1. β-Si₃N₄, tantalum-on-silicon substitution (TaSi), μ_tot(q = -1) = 0 μB, μ_tot(q = -2) = 1 μB: HISS (remark: the spin is unsure; this method missed its lab check) (2-/-) charge transition level above the VBM 5.69 eV, (2-/-) charge transition level below the CBM 0.94 eV
2. O₂ group replacing one Se atom in a suspended 1T-SnSe₂ monolayer: r2SCAN+rVV10 (remark: the same atoms are lower as another defect; such values missed their lab check) (0/2+) charge transition level above the VBM -0.10 eV, (0/2+) charge transition level below the CBM 1.20 eV, CTL (+2/0) w.r.t. vacuum -6.43 eV
3. substitutional Ta on the W site in freestanding 2H-WS₂ monolayer: dielectric-dependent range-separated hybrid r2SCAN (remark: such values missed their lab check) acceptor ionization energy (-/0) 0.95 eV, (-/0) charge transition level below the CBM 1.98 eV, CTL (0/-1) w.r.t. vacuum -5.48 eV
4. alpha-quartz SiO₂, phosphorus-on-silicon substitution paired with a missing oxygen atom (PSi–VO), spin magnetic moments of 1 and 0 μB in charge states 0 and -1, respectively, metastable in charge state -1: HSE06 acceptor ionization energy (-/0) 6.13 eV, (-/0) charge transition level below the CBM 1.69 eV
5. InGaZnO4 (P2/m), interstitial F, with its cations ordered, net spin 3 μB at charge +2 and 2 μB at charge +1, in a metastable form at charge +1: HSE06 (remark: the same atoms are lower as another defect) (+/2+) charge transition level above the VBM 0.09 eV, (+/2+) charge transition level below the CBM 2.93 eV
6. adsorbed Se atom (Se_ad) on free-standing monolayer 1T-PtSe₂: HSE06 (remark: depends on the cell's size; such values missed their lab check) (0/+) charge transition level above the VBM -0.21 eV, donor ionization energy (0/+) 2.19 eV, CTL (+1/0) w.r.t. vacuum -6.35 eV, acceptor ionization energy (-/0) 2.17 eV, (-/0) charge transition level below the CBM -0.20 eV, CTL (0/-1) w.r.t. vacuum -3.96 eV
7. Nb_Mo–V_Te complex in free-standing monolayer 2H-MoTe₂: HSE06 (remark: such values missed their lab check) acceptor ionization energy (-/0) 0.54 eV, (-/0) charge transition level below the CBM 1.03 eV, CTL (0/-1) w.r.t. vacuum -4.67 eV
8. B-Ta₂O₅ (C2/c), tungsten in an interstitial position (Wᵢ): DD-RSH-CAM (remark: a lower state may be missing; spin-orbit coupling matters here, and is left out; less sure for a partly filled d or f shell; a charge may not be stable; this method missed its lab check) (4+/5+) charge transition level above the VBM 3.58 eV, (4+/5+) charge transition level below the CBM 2.07 eV, (3+/4+) charge transition level above the VBM 3.76 eV, (3+/4+) charge transition level below the CBM 1.89 eV, (2+/3+) charge transition level above the VBM 4.11 eV, (2+/3+) charge transition level below the CBM 1.54 eV